Compound	Case	Method	Remark	ΔE_sol (free gas → dissolved state, negative if exothermic) [eV]
amorphous SiO2 (low density)	one Cl2 molecule, most favorable site in one cell, center to nearest glass atom 3.13 Å before insertion, shortest contact after insertion 3.14 Å for Cl–O	rev-vdW-DF2 on r2SCAN+rVV10 geometries	not checked against measurements; the glass is a bond-switching model	-0.49